DFT results

We ran r2SCAN on In_Sn (site 2 of 2) in intermetallic Ag3Cu3Sn2 (space group Pmm2) (25% In doping) (remark: doubtful) and found that its density of states N(E) averaged over approximately E_F ± 0.4 eV is 0.231 states/eV per atom. We ran r2SCAN on Vac_In^{×} in scandium indium nitride ScInN2 (space group R-3m) (vs. pure elements, 28 atoms/cell) and found that its formation energy E_f is 5.23 eV. We ran HSE06 on a (111) slab of cesium titanium chloride Cs2TiCl6 (space group Fm-3m) (thickness t = 11.8 Å) and found that its E_vac − E_CBM is 3.84 eV. We ran PBEsol on In2GaAsSb2 (space group Imm2) and found that its density of states N(E) averaged over approximately E_F ± 0.2 eV is 0.479 states/eV per atom. We ran PBEsol on a (110) slab of CsTlClI (space group P4mm) (thickness t = 3.5 Å) and found that its E_vac − E_CBM is 1.82 eV. We ran LAK on SnAl2GeO6 (space group R3) and found that its directional harmonic mean hole mass ⟨1/m_h*⟩⁻¹ is 1.676 m0. We ran revPBE+D3(BJ) on the (100) surface of HInO2 (space group Pmn21) (4.9 Å film) and found that its VBM depth below vacuum is 5.87 eV. When a neutral O vacancy (next to 1 Ti) in Ba2ZrTiO6 (space group Cm) (30-atom cell) is calculated with PBEsol (remark: doubtful: the moment doesn't fit the electron count, so bands are partly filled on this k-mesh), the net spin magnetic moment per cell is 1.667 Bohr magnetons and the highest spin moment of any atom is 0.209 Bohr magnetons. We ran LDA on Cd3ZnS3Se (space group Pm) and found that its computed maximum gap around the Fermi energy is 1.149 eV and its computed electronic gap between occupied and empty levels is 1.149 eV. When a (11-20) slab of Al2PAs (space group R3m) (thickness t = 7.9 Å) is calculated with PBE0@PBE, the E_vac − E_CBM is 3.78 eV. We ran PBEsol on CoNiSi4 (space group P4/mmm) and found that its density of states N(E) averaged over approximately E_F ± 0.4 eV is 0.194 states/eV per atom. When a (0001) film of Si3N4 (about 7 Å thick, with Sb for the outermost N) is calculated with PBEsol, the E_vac − E_CBM is 3.77 eV. We ran PBEsol on SnPbSSe (space group P3m1) and found that its average volume per atom is 26.7 Å3/atom. When a sheet of Bi2Te3 (space group R-3m) (1 layer) is calculated with PET-MAD-S 1.6+D3(BJ) (machine-learned potential), the energy of cleavage is 0.33 J/m^2. We ran PBE on Cd3F2Br4 (space group I4/mmm) and found that its formation enthalpy is -1.24 eV atom⁻¹. When Mn_Cu in silver copper sulfide AgCuS (space group Pnma) (12.5% Mn doping) is calculated with PBE, the a is 8.723 angstrom, the b lattice parameter is 3.982 angstrom, the c-axis lattice parameter is 6.711 angstrom, the average nearest-neighbor distance at the 3-coordinate dopant site is 2.330 angstrom and the relative change in mean atomic volume is 4.364 %. We ran PBEsol on the (010) surface of thenardite (Na2SO4) (space group Fddd) (9.8 Å film) and found that its E_vac − E_CBM is 2.11 eV. We ran SCAN on a (110) slab of B1 YN (thickness t = 6.9 Å) (remark: doubtful: it includes the strain energy of another functional's geometry) and found that its specific surface energy is 2.24 J/m^2. We ran WC on a (001) slab of lanthanum nickel silicide LaNiSi2 (space group Cmcm) (thickness t = 8.2 Å) and found that its electron work function is 3.84 eV. We ran rev-vdW-DF2 on a sheet of BN (space group P-6m2) (number of layers: 1) and found that its conduction-band effective mass is 0.95 m0. We ran PBEsol on S_Se in PdTeSe (space group P3m1) (1 of 9 replaced) and found that its density of states N(E) averaged over approximately E_F ± 0.4 eV is 0.420 states/eV per atom. We ran PBEsol on a (11-20) slab of nickel copper antimonide NiCuSb2 (space group P-3m1) (thickness t = 8.1 Å) and found that its density of states N(E) averaged over approximately E_F ± 0.2 eV is 0.450 states/eV per atom. When Sr5Sb3O12 (space group P-1) is calculated with PBE, the a is 5.896 angstrom, the b lattice parameter is 5.987 angstrom, the c-axis lattice parameter is 8.392 angstrom, the mass per unit volume is 5.579 g/cm^3, the mean nearest-neighbour distance is 2.147 angstrom and the average nearest-neighbor distance around Sb (CN = 6) is 2.092 angstrom. We ran vdW-DF-C09 on Ga_Si (next to 1 Si) in barium silicide Ba5Si3 (space group P4/ncc) (1 of 12 replaced) (remark: doubtful: it includes the strain energy of another functional's geometry) and found that its substitutional energy is 0.30 eV.